Computed values

With ωB97M-V//r2SCAN+rVV10, we obtain for the reaction H2(g) + Cl* → H* + HCl(g) (exchange with a surface group; the two bonds swap partners) at a surface Si atom that is rebonded to a step on chlorine-covered silicon (001)-2×1 surface containing rebonded SB steps (4.73 nm² surface cell) (remark: not checked against measurements; includes a rearrangement after desorption) a desorption energy of the gaseous product of -0.01 eV.